Computed values

[vdW-DF2] MeOH adsorbed on Ru(0001), with a quarter layer of O in hcp hollows (2×2), coverage 0.99 per nm², intact (remark: not checked against measurements): adsorption energy (negative if bound) = -0.82 eV
[RPBE//rev-vdW-DF2] AlF on Ir(111) (remark: the same calculation in rev-vdW-DF2 missed its lab check): adsorption energy E_ads (negative = bound) = -3.01 eV, formation energy with Al(s), HF(g) and H2(g) as reference states = -2.95 eV
[ωB97M-V//r2SCAN+rVV10] acetic acid adsorbed on bare β-Si3N4(0001), coverage 0.67 per nm², intact (remark: not checked against measurements; the surface is metastable, as it has a lower form; at best metastable, as a reacted form is lower in r2SCAN+rVV10): adsorption energy (negative if bound) = -2.93 eV
[ωB97M-V//r2SCAN+rVV10] AlEt3 adsorbed on α-cristobalite SiO2(101) with 4.9 single silanols per nm², coverage 0.61 per nm², intact (remark: the same calculation in r2SCAN+rVV10 missed its lab check; counts from the monomer, though the vapour can be largely dimers): adsorption energy (negative if bound) = -1.34 eV
[RPA@PBEsol//r2SCAN+rVV10] ZrCl4 on hydroxylated α-Al2O3(0001) with 15.3 bridging OH per nm², coverage 0.73 per nm², intact (remark: not checked against measurements): adsorption energy (negative if bound) = -2.29 eV
[RPBE//rev-vdW-DF2] SiH3N(C(CH3)(NCH3))(CH3) adsorbed on a cobalt/silicon-terminated CoSi(100) slab (remark: the same calculation in rev-vdW-DF2 missed its lab check; some starts fell apart, so it may be short-lived): adsorption energy E_ads (negative = bound) = -1.03 eV, formation energy w.r.t. CH4(g) + NH3(g) + SiH4(g) + H2(g) = 4.24 eV
[rev-vdW-DF2//r2SCAN+rVV10] thiophene adsorbed on hydroxylated anatase TiO2(001), with 4.7 terminal OH per nm², coverage 0.78 per nm², intact (remark: not checked against measurements; the real surface's reconstruction is left out): adsorption energy (negative if bound) = -0.48 eV
[r2SCAN+rVV10//rev-vdW-DF2] PF3 on the Ni/Si-terminated (111) surface of NiSi (remark: the same calculation in rev-vdW-DF2 missed its lab check): adsorption energy E_ads (negative = bound) = -1.15 eV, formation energy relative to HF(g), PH3(g) and H2(g) = -2.54 eV
[optB88-vdW//rev-vdW-DF2] HCN adsorbed on Rh(111) precovered with 2.0 CN per nm², 1.01 nm² cell (remark: the same calculation in rev-vdW-DF2 missed its lab check on clean surfaces): adsorption energy E_ads (negative = bound) = -1.35 eV, shift in adsorption energy vs. the clean surface (positive if weaker) = 0.06 eV
[vdW-DF2] MoCl5 on the bare tungsten (110) surface, coverage 0.88 per nm², intact (remark: the same calculation in r2SCAN+rVV10 missed its lab check; at best metastable, as a reacted form is lower in r2SCAN+rVV10): adsorption energy (negative if bound) = -4.42 eV
[RPA@PBEsol//r2SCAN+rVV10] AlMe3 adsorbed on Mo(110), with half a layer of O in threefold hollows (2×1), coverage 0.89 per nm², intact (remark: not checked against measurements; counts from the monomer, though the vapour can be largely dimers; at best metastable, as a reacted form is lower in r2SCAN+rVV10): adsorption energy (negative if bound) = -1.19 eV
[rev-vdW-DF2//r2SCAN+rVV10] CH2 adsorbed on hydroxylated monoclinic ZrO2(-111), with 4.5 bridging OH per nm², coverage 0.75 per nm², intact (remark: not checked against measurements): adsorption energy (negative if bound) = -2.76 eV